According to rigid-ion Morse (force field), trigonal ordered Mg₀.₅Zn₀.₅O [#156] (P3m1 configuration, 50% heteroatomic pairs) has a ΔE relative to the P3m1 ordered structure (38% unlike pairs) of -0.117 meV atom⁻¹.

According to PBE+U, orthorhombic RbSrCoO₃ [#64] has a unit-cell edge length a of 5.766 angstrom, a b-axis length of 11.43 angstrom and a c of 12.39 angstrom.

According to SevenNet-0 (machine-learned potential), CuGaF4 [R-3m] has a V/N of 11.3 A^3/atom.

At the DFT-LDA level, rhombohedral ordered Mg₀.₅Cd₀.₅S₀.₅Se₀.₅ [#160] shows an incompressibility of 80 GPa.

At the r2SCAN meta-GGA level, monoclinic ordered Ge₁.₅Si₁.₅N₄ [#9] (under 10 GPa) shows a unit-cell edge length a of 7.871 angstrom, a b-axis length of 13.60 angstrom, a c of 5.693 angstrom, a volumetric mass density of 4.513 g/cc, an average nearest-neighbor distance of 1.728 angstrom and a shortest bond length from Si to its first coordination sphere of 1.693 angstrom.

According to r2SCAN meta-GGA, trigonal HgZn₂STe₂ [#156] has an incompressibility of 50 GPa.

At the r2SCAN meta-GGA level, monoclinic Al₅BP₆ [#8] (constrained to the Ga₅BP₆ lattice) shows a calculated band gap of 1.55 eV.

At the r2SCAN meta-GGA level, Sr2TiZrO6 [P4/mmm] shows a V/N of 13.1 A^3/atom.